Computed values

* GaRhSr2N in No. 123: DFT-LDA V/N 20.9 Å3/atom
* BiO2 in No. 15, ε_[001] = +3%, uniaxial: DFT (PBEsol) total (electronic + ionic) dielectric constant 27.7
* TiSeTe in P63mc: optB88-vdW (remark: doubtful: it includes the strain energy of another functional's geometry) enthalpy of formation -0.94 eV per atom
* AlW2Zr3C2 in No. 156: r2SCAN meta-GGA DOS within ~0.2 eV of E_F 0.693 states/eV per atom
* YAu2In2 in I4/mmm: r2SCAN meta-GGA calculated density 10.43 g/cm^3, ⟨d_NN⟩ 2.839 Å, a 4.210 Å, c 12.80 Å, average nearest-neighbor distance at the 16-coordinate Y site 3.544 Å
* YRb3Cl6 in No. 148: r2SCAN meta-GGA (remark: without LO-TO splitting) maximum zone-center phonon frequency (no LO-TO splitting) 265 cm-1
* HgCdSTe in No. 25: r2SCAN meta-GGA (remark: without LO-TO splitting) maximum zone-center phonon frequency (no LO-TO splitting) 258 cm-1
* XeF2 in No. 139, at 2 gigapascals: rVV10 V/N 18.8 Å3/atom
* Ga4P3As in No. 156: DFT (PBEsol) (remark: without LO-TO splitting) maximum zone-center phonon frequency (no LO-TO splitting) 374 cm-1
* Pd10ZnCd in C2/m: DFT (PBEsol) enthalpy of formation -0.20 eV per atom
* Ge3SiC4 in No. 6: DFT (PBEsol) a 4.683 Å, b-axis lattice constant 2.828 Å, c 7.239 Å, calculated density 5.094 g/cm^3, ⟨d_NN⟩ 1.763 Å, lattice angle β of the conventional cell 91.84 degrees
* Sc2O2S in Immm: BLYP theoretical bandgap energy 2.67 eV
* PtSnZr2Se8 in No. 156: rVV10 DOS within ~0.4 eV of E_F 0.184 states/eV per atom
* RbCd2BO3BrCl in R3: HSE06 hybrid DFT a 5.252 Å, c 30.23 Å, calculated density 3.342 g/cm^3, ⟨d_NN⟩ 2.027 Å
* Ag5W in No. 155: AM05 DOS within ~0.2 eV of E_F 0.991 states/eV per atom
* Cd2ZnC3N6 in No. 12: HSE06 hybrid DFT (remark: doubtful: it includes the strain energy of another functional's geometry) mixing energy relative to CdCN2 and ZnCN2 in the R-3m structure 8.169 meV/atom